interstitial H near the interface of SiO2 on relaxed Si0.25Ge0.75(001), 8.6 Å from interface 1 toward the Si0.25Ge0.75 bulk, bonded to 1 Ge and 1 Si when q = +1, to 1 Si when q = -1 by r2SCAN meta-GGA (remark: one site in one model; a metastable level in HSE06; the same calculation in HSE06 missed its lab check) -> ε(+1/0) − E_VBM, Si0.25Ge0.75 0.36 eV